Simulation summary

RhSi in Pnma, P interstitial defect, other low-energy position, P in place of a host Si pushed off-site, P neighbors Rh ×6 and Si ×1, P offset 0.21 Å from the nearest regular Si lattice site by r²SCAN+rVV10 on rescaled r²SCAN geometries (remark: not checked against measurements; the lowest interstitial has a host atom off its site, which may take a high barrier to reach) => energy relative to the most stable r2SCAN site (P with 6 Rh and 2 Si neighbors, host Si displaced off the lattice sites) excluding zero-point energy 0.14 eV